Calculated properties

r2SCAN+rVV10 run on tetragonal MgAg2SbS4 (I-4) finished: mean atoms-in-molecules (AIM) basin volume for Ag = 22.3 Å³, mean atoms-in-molecules (AIM) basin volume for Mg = 6.4 Å³, mean atoms-in-molecules (AIM) basin volume for Sb = 23.1 Å³, mean atoms-in-molecules (AIM) basin volume for S = 29.9 Å³
r2SCAN+U run on triclinic VCu2Ba2F12 (P-1) finished: mean atoms-in-molecules (AIM) basin volume for Ba = 23.6 Å³, mean atoms-in-molecules (AIM) basin volume for Cu = 8.7 Å³, mean atoms-in-molecules (AIM) basin volume for V = 6.4 Å³, mean atoms-in-molecules (AIM) basin volume for F = 13.2 Å³
DFT (r2SCAN) run on monoclinic GaAuNi3La (P2/m) finished: mean atoms-in-molecules (AIM) basin volume for La = 20.2 Å³, mean atoms-in-molecules (AIM) basin volume for Ni = 13.3 Å³, mean atoms-in-molecules (AIM) basin volume for Au = 22.0 Å³, mean atoms-in-molecules (AIM) basin volume for Ga = 13.9 Å³
DFT (r2SCAN) run on orthorhombic Ir3TiZr2 (Imma) finished: mean atoms-in-molecules (AIM) basin volume for Zr = 12.7 Å³, mean atoms-in-molecules (AIM) basin volume for Ti = 8.8 Å³, mean atoms-in-molecules (AIM) basin volume for Ir = 21.9 Å³
DFT (r2SCAN) run on tetragonal HgNaRb2F6 (I4/mmm) finished: mean atoms-in-molecules (AIM) basin volume for Rb = 25.6 Å³, mean atoms-in-molecules (AIM) basin volume for Na = 7.5 Å³, mean atoms-in-molecules (AIM) basin volume for Hg = 15.1 Å³, mean atoms-in-molecules (AIM) basin volume for F = 15.9 Å³
DFT (r2SCAN) run on tetragonal InPd3La2Ge4 (P-4m2) finished: mean atoms-in-molecules (AIM) basin volume for La = 22.2 Å³, mean atoms-in-molecules (AIM) basin volume for Pd = 20.7 Å³, mean atoms-in-molecules (AIM) basin volume for In = 20.2 Å³, mean atoms-in-molecules (AIM) basin volume for Ge = 19.2 Å³
r2SCAN+rVV10 run on orthorhombic Co2Y5Te2 (Cmcm) finished: mean atoms-in-molecules (AIM) basin volume for Y = 19.4 Å³, mean atoms-in-molecules (AIM) basin volume for Co = 24.4 Å³, mean atoms-in-molecules (AIM) basin volume for Te = 39.1 Å³
DFT (r2SCAN) run on Ni2BiTe (P-6m2) finished: mean atoms-in-molecules (AIM) basin volume for Ni = 13.0 Å³, mean atoms-in-molecules (AIM) basin volume for Bi = 23.6 Å³, mean atoms-in-molecules (AIM) basin volume for Te = 25.1 Å³
DFT (r2SCAN) run on ErCo3B2 (P6/mmm) finished: mean atoms-in-molecules (AIM) basin volume for Er = 13.3 Å³, mean atoms-in-molecules (AIM) basin volume for Co = 11.1 Å³, mean atoms-in-molecules (AIM) basin volume for B = 8.3 Å³
DFT (r2SCAN) run on orthorhombic Ca7SrBa2 (Cmmm) finished: mean atoms-in-molecules (AIM) basin volume for Ba = 48.7 Å³, mean atoms-in-molecules (AIM) basin volume for Sr = 34.3 Å³, mean atoms-in-molecules (AIM) basin volume for Ca = 50.8 Å³
DFT (r2SCAN) run on orthorhombic AlGaAu5 (Imma) finished: mean atoms-in-molecules (AIM) basin volume for Au = 21.8 Å³, mean atoms-in-molecules (AIM) basin volume for Ga = 15.4 Å³, mean atoms-in-molecules (AIM) basin volume for Al = 5.4 Å³
DFT (r2SCAN) run on monoclinic Au3P11 (Cm) finished: mean atoms-in-molecules (AIM) basin volume for Au = 24.8 Å³, mean atoms-in-molecules (AIM) basin volume for P = 18.4 Å³
r2SCAN+U run on monoclinic MnNaF4 (P21/c) finished: mean atoms-in-molecules (AIM) basin volume for Na = 8.3 Å³, mean atoms-in-molecules (AIM) basin volume for Mn = 7.8 Å³, mean atoms-in-molecules (AIM) basin volume for F = 15.3 Å³
r2SCAN+rVV10 run on monoclinic NbK2Br4F2 (C2/m) finished: mean atoms-in-molecules (AIM) basin volume for K = 21.5 Å³, mean atoms-in-molecules (AIM) basin volume for Nb = 12.2 Å³, mean atoms-in-molecules (AIM) basin volume for Br = 37.5 Å³, mean atoms-in-molecules (AIM) basin volume for F = 17.4 Å³
DFT (r2SCAN) run on orthorhombic Zn2Co3Mn (Cmmm) finished: mean atoms-in-molecules (AIM) basin volume for Mn = 10.9 Å³, mean atoms-in-molecules (AIM) basin volume for Co = 12.3 Å³, mean atoms-in-molecules (AIM) basin volume for Zn = 11.6 Å³
DFT (r2SCAN) run on monoclinic ScNa4SbO6 (C2) finished: mean atoms-in-molecules (AIM) basin volume for Na = 7.9 Å³, mean atoms-in-molecules (AIM) basin volume for Sc = 8.5 Å³, mean atoms-in-molecules (AIM) basin volume for Sb = 9.3 Å³, mean atoms-in-molecules (AIM) basin volume for O = 15.5 Å³